AM05 run on sphalerite zinc monoselenide(110) surface, 10.1 Å thick film finished: computed bandgap energy = 1.94 eV [measured: ZnSe (F-43m): band gap 2.7 eV (p-type)]